Calculated properties

formula	symmetry	case	functional	remark	result
GaAl4B3As8	Cm, no. 8	-	GGA-PBEsol	-	electron effective mass 0.14 m_0
Ba2Lu2O5	P4/mmm, no. 123	-	HSE	-	electron effective mass 0.70 m_0
Cr3NiN	P-4m2, no. 115	-	LDA	doubtful: it includes the strain energy of another functional's geometry	formation energy -0.31 eV atom⁻¹
CaPt2ZnSn	P4/nmm, no. 129	-	LDA	-	average DOS within approximately ±0.2 eV of the Fermi level 0.536 states/eV per atom
C20H19NO4	P-1, no. 2	-3.6% equibiaxial strain in (010), other strain components zero	r2SCAN+D3(BJ)	doubtful	harmonic mean of the directional hole effective masses 3.412 m_0
Fe3RhSi4	R3	-	PBEsol+SOC	-	net magnetization 0.17 μ_B/atom
NiAg8	I4/mmm, no. 139	strained +2.25% in shear between [001] and [100]	r²SCAN	-	R at 589 nm 83.30 %; refractive index at a wavelength of 589 nm 0.920; imaginary refractive index (589 nm) 4.283; refractive index at a wavelength of 193 nm 0.967; imaginary refractive index (193 nm) 1.415
In2GaAlSb4	R3m, no. 160	-	LAK	doubtful: it includes the strain energy of another functional's geometry	formation energy -0.26 eV atom⁻¹
K2NiF4-type Ca2GeO4	-	biaxially strained by -1.5% in the (001) plane	GGA-PBEsol	-	harmonic mean of the directional hole effective masses 1.222 m_0; strain energy 4.466 meV/atom; mean biaxial stress (tension positive) -4.128 GPa
Be2HgZnTeSe3	Cm, no. 8	-	GGA-PBEsol	-	volume per atom 22.4 Å3/atom
MnCoSn2	P6/mmm, no. 191	parallel spin alignment	GGA-PBEsol	-	net magnetization 0.49 μ_B/atom
MgZrNi2	P4/mmm, no. 123	P4/mmm-ordered, unlike-pair fraction 33%	vdW-DF2	doubtful: it includes the strain energy of another functional's geometry	ΔE vs. Fm-3m order 38.84 meV/atom
In3AlNAs3	R3m, no. 160	-	MACE-MPA-0 (machine-learned potential)	-	formation energy -0.04 eV atom⁻¹
CuC6F5	Cmcm, no. 63	-	HSE06+D3	-	volume per atom 12.7 Å3/atom
Pt5Li4	I4/mmm, no. 139	-	PET-OMat-S (machine-learned potential)	without LO-TO splitting	highest Γ-point phonon frequency 445 cm^-1
HfV2WO10	P4, no. 75	external pressure of 5 GPa	r²SCAN	-	change in cell volume -9.086 %
Pb3CdSSe3	P4mm, no. 99	-	PET-OMat-S (machine-learned potential)	-	formation energy -0.51 eV atom⁻¹
Ga3InN2As2	Pm, no. 6	-	MACE-MPA-0 (machine-learned potential)	-	formation energy -0.14 eV atom⁻¹
Ca3Mn2CoRu3P6	F222, no. 22	-	TM	-	average DOS within approximately ±0.4 eV of the Fermi level 0.557 states/eV per atom
Sb4S3Se3	-	two-dimensional structure, in-plane strain: +1%, biaxial	HSE06@PBE	-	theoretical band gap 1.59 eV
BaCu2FeS4	I-42m, no. 121	-	GGA-PBEsol	-	formation energy -0.69 eV atom⁻¹
ZrV6Mn2	C2/m, no. 12	-	rMS-RPBEl	-	average DOS within approximately ±0.2 eV of the Fermi level 1.052 states/eV per atom
Sb4Ta2O11	P-1, no. 2	biaxially strained by +3% in the (001) plane	SCAN	-	theoretical band gap 3.08 eV
AgSnBi	Cm	-	PET-OMat-S (machine-learned potential)	without LO-TO splitting	highest Γ-point phonon frequency 107 cm^-1
Pt2Co3In3	P-62m, no. 189	-	PET-OMat-S (machine-learned potential)	-	elastic modulus C11 120.2 GPa; elastic modulus C12 163.4 GPa; elastic modulus C13 89.60 GPa; elastic modulus C33 148.5 GPa; elastic modulus C44 36.08 GPa
CdZn4S3Te2	Imm2, no. 44	-	PET-OMAD-S (machine-learned potential)	-	formation energy -0.58 eV atom⁻¹
KTlMnSnI6	R3, no. 146	-	PET-OMat-S (machine-learned potential)	-	G_H 5.42 GPa; VRH Young's modulus 14.72 GPa; elastic modulus C11 25.03 GPa; elastic modulus C12 14.98 GPa; elastic modulus C13 13.38 GPa; elastic modulus C33 21.76 GPa
BaSr2CaMg4Co4Ga8	I4/mmm	-	r²SCAN	-	cell length a 6.553 angstrom; unit cell dimension c 19.11 angstrom; crystal density 5.033 g/cc; average nearest-neighbor distance 2.525 angstrom
Zr2NiBiP	P63/mmc, no. 194	-	GGA-PBEsol	-	average DOS within approximately ±0.2 eV of the Fermi level 0.815 states/eV per atom
Hg5ZnSTe5	P3m1	-	GGA-PBEsol	-	G_H 14.36 GPa; VRH Young's modulus 38.87 GPa; elastic modulus C11 62.90 GPa; elastic modulus C12 36.76 GPa; elastic modulus C13 30.01 GPa; elastic modulus C33 79.71 GPa
Sn2Cr3Te8	C2/m	-	HSE	-	maximum local spin moment 3.370 μ_B
AgZnGaS3	Cm, no. 8	biaxially strained by -1% in the (001) plane	HSE	doubtful	harmonic mean of the directional hole effective masses 1.028 m_0